DFT results

optB88-vdW//rev-vdW-DF2 predicts that MoOBr3* → MoOBr2* + Br* on Mo(110) (remark: this method puts whole depositions too far uphill) has a ΔEr (each adsorbed species calculated separately) of -0.08 eV.
ωB97M-V//r2SCAN+rVV10 gives the reaction O-H* + TaCl5 → O-TaCl4* + HCl on amorphous SiO2 with 4.1 OH/nm² (1.45 nm² periodic slab model) (remark: not checked against measurements; one patch of a glass that a learned potential made; the slab has a lower form) a reaction energy from the separated reactants to the adsorbed products of -1.23 eV, an overall reaction energy, separated reactants to separated products of -1.03 eV and a desorption energy E_des of the gas-phase product of 0.19 eV.
optB88-vdW//r2SCAN+rVV10 predicts that the reaction HfCl4 → HfCl3* + Cl* at a full inhibitor layer of butylphosphonic acid (bound by BuPO3H2 → PC4H10O3* + ½ H2; 5.7 per nm²) on bare Ru(0001) surface (1.57 nm² periodic slab model) (remark: not checked against measurements; includes a rearrangement of the surface; the inhibitors move aside, over an unknown barrier; the reference layer relaxed to a lower form) has a reaction energy from the separated reactants to the adsorbed products of -0.31 eV.
r2SCAN+rVV10//rev-vdW-DF2 gives the reaction Rh(Me-amd)(CO)* → Rh(CO)* + Me-amd* on Rh(111) (Me-amd: N,N'-dimethylacetamidinate) (remark: this method puts whole depositions too far uphill; the slab's lower magnetic state isn't used) a ΔEr (each adsorbed species calculated separately) of 0.54 eV.
r2SCAN+rVV10//rev-vdW-DF2 predicts that C2H6* → C2H5* + H* on Ir(111) (remark: not checked against measurements) has a ΔEr (each adsorbed species calculated separately) of -0.28 eV.
r2SCAN+rVV10//rev-vdW-DF2 gives HI* → H* + I* on N/Ti-terminated TiN(100) (remark: not checked against measurements) a ΔEr (each adsorbed species calculated separately) of -1.61 eV.
rev-vdW-DF2 predicts that dissociation of adsorbed SiBr2I2 into SiBr2I* and I* on Si-terminated NbSi2(10-12) (remark: not checked against measurements) has a ΔEr (each adsorbed species calculated separately) of -1.68 eV.
HSE06-D3(BJ)//r2SCAN+rVV10 gives the reaction [C6H6N]* + Mo(NtBu)2(NMe2)2 → NMe2* + [C6H6N]Mo(NtBu)2(NMe2) (Mo(NtBu)2(NMe2)2 = bis(tert-butylimido)bis(dimethylamido)molybdenum) at a full inhibitor layer of aniline (bound by aniline + OH* → C6H6N* + H2O; 4.5 per nm²) on amorphous Al2O3 with 7.2 OH per nm² (1.11 nm² cell) (remark: not checked against measurements; a surface atom is drawn up, over an unknown barrier; one patch of a glass that a learned potential made; the slab has a lower form) an overall reaction energy, separated reactants to separated products of 3.60 eV.
optB88-vdW//rev-vdW-DF2 gives the reaction Ti(N(CH3)2)3(Cp)* → Ti(cyclo[CCHCHCHCH])(N(CH3)2)3* + H* on Si-terminated C54-TiSi2(111) (remark: this method puts whole depositions too far uphill; the surface itself rearranges) a ΔEr (each adsorbed species calculated separately) of 0.07 eV.
RPBE//rev-vdW-DF2 predicts that CH3I* → CH3* + I* on Co/Si-terminated CoSi(100) (remark: not checked against measurements) has a ΔEr (each adsorbed species calculated separately) of -0.93 eV.
HSE06-D3(BJ)//r2SCAN+rVV10 gives the reaction SiH2Cl* + H* → SiH2* + HCl(g) (elimination from an adsorbed fragment; the group's Cl leaves with the other site's H) at two neighbouring atoms of a step's edge (Si-SiH2Cl and Si-H) on otherwise H-covered Si(001)-2×1 with unrebonded SB steps (4.73 nm² cell) (remark: not checked against measurements) a reaction energy to the separated products at the best site found of 1.98 eV.
optB88-vdW//rev-vdW-DF2 predicts that the reaction Ir(acac)3* + H* → Ir(acac)2* + Hacac* on Si-terminated IrSi(011) (axes b < a < c) (Hacac: acetylacetone (enol), acac: acetylacetonate) (remark: this method puts whole depositions too far uphill) has a ΔEr (each adsorbed species calculated separately) of -2.76 eV.